Computed values

According to GFN1-xTB (tight binding), the Vac_{Ge}^0 defect (site 1 of 8) in rhombohedral Ge4Si3 in #160 (periodic cell with 42 atoms) has a computed gap between filled and empty levels of 0.000 eV.
According to r²SCAN, the Vac_{Te}^0 defect (site 1 of 3) in monoclinic ordered Sn0.25Ge0.75Te in #8 (periodic cell with 24 atoms) has a computed gap between filled and empty levels of 0.000 eV.
According to GFN1-xTB (tight binding), the Vac_{Ge}^0 defect (site 1 of 11) in triclinic Ge11Si3 in #1 (periodic cell with 42 atoms) has a computed gap between filled and empty levels of 0.000 eV.
According to r²SCAN, trigonal In3P2Sb in #156 (+2% in-plane biaxial strain, (0001)-oriented (pseudocubic {111})) has a computed gap between filled and empty levels of 0.000 eV.
According to HSE06@PBE, the N_{O} defect (3-fold site) in monoclinic PbAg4SrO4 in #5 (1/12 substitution) has a computed gap between filled and empty levels of 1.344 eV, a net spin moment of the cell of 1 μB and a largest spin moment on one atom of 0.206 μB.
At the HSE06@PBE level, N substituting for O (3-fold site) in Rb2Al2As2O7 in Imm2 (7.14% N) shows a computed gap between filled and empty levels of 2.592 eV and a net spin moment of the cell of 1 μB.
At the PBE level, the Fe_{Pt} defect in orthorhombic PtSnSe4 in #74 (1/4 substitution) (remark: doubtful: the moment doesn't fit the electron count, so bands are partly filled on this k-mesh) shows a computed gap between filled and empty levels of 0.000 eV.
According to rev-vdW-DF2, the Vac_{W}^0 defect (next to 3 S and 3 Te) in trigonal W2SSeTe2 in #156 (periodic cell with 24 atoms) has a computed gap between filled and empty levels of 0.000 eV.
According to HSE06, the Vac_{Ga}^0 defect (next to 1 As and 3 Sb) in trigonal GaIn2SbAs2 in #156 (periodic cell with 48 atoms) has a computed gap between filled and empty levels of 0.000 eV.
At the LDA level, the Vac_{Sb}^0 defect (site 1 of 2) in monoclinic SnGeSb2Te5 in #8 (periodic cell with 36 atoms) shows a computed gap between filled and empty levels of 0.000 eV.
At the LDA level, the Vac_{Mg}^0 defect (6-fold site) in trigonal Mg3Sb2 in #164 (periodic cell with 45 atoms) shows a computed gap between filled and empty levels of 0.000 eV.
At the r²SCAN0 level, the N_{O} defect (next to 2 Sc) in orthorhombic NbPb2ScO6 in #38 (8.33% N substitution) shows a computed gap between filled and empty levels of 2.006 eV, a net spin moment of the cell of 1 μB and a largest spin moment on one atom of 0.535 μB.